AsS2 (C2, #5), free-standing 2D crystal, 3 layers
functional: HSE06+D3
⟨d_NN⟩: 2.173 angstrom
z_max − z_min of the atomic positions: 12.82 angstrom
mean layer spacing: 5.057 angstrom

LiSrP (P4/nmm), neutral Li vacancy, 24-atom cell
functional: r²SCAN
average outward displacement of the defect's nearest neighbors: 0.067 angstrom
largest displacement of a host atom: 0.170 angstrom

La3Y3PSb5 (P1, #1)
functional: GGA-PBEsol
formation enthalpy: -1.26 eV atom⁻¹

Au5In6Sb4 (P1, #1), In-site Cd (Cd_In) (site 5 of 6), 1 in 12
functional: HSE06
remark: doubtful: it includes the strain energy of another functional's geometry
substitution energy E_sub: -0.07 eV